First-principles data

| crystal | system | method | remark | EB(Ga 2p) − ⟨EB(Ga 2p, defect-free film)⟩ [eV] |
|---|---|---|---|---|
| amorphous InGaZnO₄ quenched at 270 K/ps | Ga atom (neighbours O at 1.82, 1.83, 1.89 and 1.90 Å; nearest metal Ga at 2.81 Å), quenched, defect-free, sample ID 6 | r2SCAN ΔSCF | not checked against measurements; a learned potential made the glass | -0.01 |